First-principles data

We ran r2SCAN+rVV10 on an O-Hf2 dangling bond near the amorphous-HfO2/monolayer-WSe2 heterointerface (1.5 Å into the amorphous HfO2 from interface 1, total charge 0, reaction: O-H + H′2 → O-H′ + HH′) (remark: one path at one site in one model; HSE06 and r2SCAN have different tops; not checked against measurements) and found that its E_a,fwd is 3.71 eV and its back-reaction barrier, E_b,rev is 3.64 eV.
When a dangling-bond C adatom (over second-layer C, Si3 backbonds) near N-treated SiO2/4H-SiC on the polar faces (0.5 Å into the amorphous SiO2 from interface 1, the Si face, (0001), of 4H-SiC against nitrided SiO2, total charge +1, reaction: C-H → bare C + H in a nearby bond) is calculated with HISS (remark: one path at one site in one model; a route with other bond changes is lower; the bonds that change differ from those named; an end point may not be fully relaxed; more than one step, with one saddle converged; the same calculation in HSE06 missed its lab check), the E_a,fwd is 2.74 eV.
When a regular O atom near the interface of Al2O3 on cation-terminated In0.5Ga0.5As(001) (0.8 Å into the amorphous Al2O3 from interface 2, the lower cation-terminated (001) face of In0.5Ga0.5As against Al2O3, total charge +1, reaction: H in a bond of the channel → H on the interface's O) is calculated with HISS (remark: one path at one site in one model; the bonds that change differ from those named; not checked against measurements), the E_a,fwd is 1.11 eV.
When a threefold-coordinated Ga atom with one dangling bond and three N neighbours, near the interface between SiO2 and the polar faces of Al0.25Ga0.75N (0.6 Å into the Al0.25Ga0.75N from interface 1, the metal face, (0001), of Al0.25Ga0.75N against SiO2, total charge 0, reaction: Ga-H + H′2 → Ga-H′ + HH′) is calculated with r2SCAN (remark: one path at one site in one model; more than one step, with one saddle converged; not checked against measurements), the E_a,fwd is 0.52 eV and the back-reaction barrier, E_b,rev is 0.52 eV.
When O-vacancy defect near the interface between SiO2 and Si(001) (1.3 Å into the amorphous SiO2 from interface 1, total charge 0, reaction: Si-Si + HF → Si-F + H-Si) is calculated with HISS (remark: one path at one site in one model; not checked against measurements), the E_a,fwd is 1.63 eV, the back-reaction barrier, E_b,rev is 3.20 eV and the reaction energy is -1.58 eV.
We ran LC-ωPBE on a Si dangling bond (backed by two Si and one Ge, a model of the Pb1 centre) near the interface of SiO2/Si0.5Ge0.5(001) strained to Si (1.0 Å into the Si0.5Ge0.5 from interface 1, total charge 0, reaction: Si• + HF → Si-F + H) (remark: one path at one site in one model; a route with other bond changes is lower; the released atom ends up bonded, not free; not checked against measurements) and found that its E_a,fwd is 1.96 eV and its back-reaction barrier, E_b,rev is 1.63 eV.
When a Ge dangling bond (backed by two Ge and one O) near the interface of HfO2 on Ge(001) (0.4 Å into the Ge from interface 2, the lower (001) face of Ge against HfO2, total charge 0, reaction: Ge-H + H2O → Ge-OH + H2) is calculated with HISS (remark: one path at one site in one model; an end point may not be fully relaxed; may include a change elsewhere in the stack; more than one step, with one saddle converged; the path dips below its start; not checked against measurements), the E_a,fwd is 0.47 eV.
We ran HSE06 on an O vacancy near the interface of a HfO2 and SiO2 bilayer on Si(110), HfO2 outermost (0.5 Å into the amorphous SiO2 from interface 1, the upper (110) face of Si against SiO2, total charge 0, reaction: Si-Si + H2O → Si-OH + H-Si) (remark: one path at one site in one model; more than one step, with one saddle converged; not checked against measurements) and found that its E_a,fwd is 3.14 eV and its back-reaction barrier, E_b,rev is 3.77 eV.
We ran HSE06 on an N dangling bond (backed by two Si) near the interface of Si3N4 on Si(001) (3.0 Å into the amorphous Si3N4 from interface 1, total charge 0, reaction: N-H + H′2 → N-H′ + HH′) (remark: one path at one site in one model; not checked against measurements) and found that its E_a,fwd is 2.05 eV.
We ran HSE06+D3(BJ) on an O vacancy in the near-interface region of amorphous HfO2 on a single MoS2 layer (2.1 Å into the amorphous HfO2 from interface 1, total charge +1, reaction: H in the O vacancy → the vacancy + H on a nearby anion) (remark: one path at one site in one model; the path may cross electronic states; may include a change elsewhere in the stack; not checked against measurements) and found that its E_a,fwd is 2.55 eV.
We ran HSE06 on an O vacancy near the interface of orthorhombic HfO2(100) on amorphous SiO2 (0.3 Å into the orthorhombic HfO2 from interface 1, total charge 0, reaction: the O vacancy + H2 → 2 H on its cations) (remark: one path at one site in one model; the bonds that change differ from those named; not checked against measurements) and found that its E_a,fwd is 1.43 eV, its back-reaction barrier, E_b,rev is 1.91 eV and its reaction energy is -0.48 eV.
We ran r2SCAN on a single oxygen vacancy near the interface between (100)-oriented orthorhombic Hf0.5Zr0.5O2 and the amorphous Al2O3 beneath it (0.0 Å into the amorphous Al2O3 from interface 1, total charge +2, reaction: H in the O vacancy + H on a nearby anion → the vacancy + H2) (remark: one path at one site in one model; not checked against measurements) and found that its E_a,fwd is 1.02 eV, its back-reaction barrier, E_b,rev is 0.15 eV and its reaction energy is 0.87 eV.